Calculated properties

Calculations on Hf2MoN6Zr3 [Cm] with DFT-PBE yield a formation energy per atom of -1.45 eV per atom.